triclinic ordered In0.5Ga1.5O3 in P-1, electrons in the conduction band by r2SCAN+SOC -> 300 K Seebeck coefficient when doped to 1e+18 carriers per cubic centimeter -315 μV/K, 300 K Seebeck coefficient when doped to 1e+19 carriers per cubic centimeter -137 μV/K, 300 K Seebeck coefficient when doped to 1e+20 carriers per cubic centimeter -36 μV/K